Q: What does HSE06 hybrid DFT give for CdNbPt$_{2}$ (P4/mmm, #123)?
A: The formation energy is -0.7 eV per atom.

Task: estimate the PBEsol+D3(BJ) result for NaCP (Cc, #9).
Answer: formation energy 0.8 eV per atom

Task: estimate the WC result for Sr2ScRuO6 (Fm-3m) (remark: not the ground state; doubtful: it includes the strain energy of another functional's geometry).
Answer: formation energy -2.8 eV per atom

Q: What does PET-OMat-S (machine-learned potential) give for NbV$_{3}$Au$_{3}$ (P6mm, #183) (remark: not the ground state)?
A: The formation energy is 0.2 eV per atom.

Task: estimate the DFT (PBEsol) result for TaPd5 (C2/m).
Answer: formation energy -0.4 eV per atom

Q: What does r2SCAN+rVV10 give for Mg3BeC8 (Immm)?
A: The formation energy is 0.5 eV per atom.

Task: estimate the HSE06 hybrid DFT result for Zn$_{2}$Ga$_{2}$Sn$_{2}$BiSb$_{5}$ (C2, #5).
Answer: formation energy -0.1 eV per atom

Task: estimate the DFT-LDA result for TaV$_{3}$P$_{2}$ (I4mm, #107) (remark: doubtful: it includes the strain energy of another functional's geometry).
Answer: formation energy -0.8 eV per atom

Q: What does rev-vdW-DF2 give for TaMo$_{2}$Cu$_{6}$Al$_{3}$ (Cmmm, #65) (remark: doubtful: it includes the strain energy of another functional's geometry)?
A: The formation energy is -0.1 eV per atom.

Task: estimate the r2SCAN+D3(BJ)-ATM result for ordered Ti$_{0.5}$Zr$_{0.5}$SnP (P4mm, #99).
Answer: formation energy -0.4 eV per atom

Task: estimate the rVV10 result for Hf2TiS6 (R-3).
Answer: formation energy -1.6 eV per atom

Q: What does DFT (PBEsol) give for NaLi2LaSb2 (P-3m1)?
A: The formation energy is -0.8 eV per atom.

Task: estimate the PET-OMAD-S+D3(BJ) (machine-learned potential) result for Li$_{2}$Au$_{2}$TiS$_{4}$ (I$\bar{4}$2m, #121).
Answer: formation energy -0.9 eV per atom

Task: estimate the DFT (PBEsol) result for SrTaNO2 (Ima2).
Answer: formation energy -2.5 eV per atom

Q: What does HSE06 hybrid DFT give for In$_{4}$NP$_{2}$Sb (P3m1, #156)?
A: The formation energy is 0.0 eV per atom.

Q: What does HSE06 hybrid DFT give for TiMoTe4 (Pmmn) (remark: doubtful: it includes the strain energy of another functional's geometry)?
A: The formation energy is -0.5 eV per atom.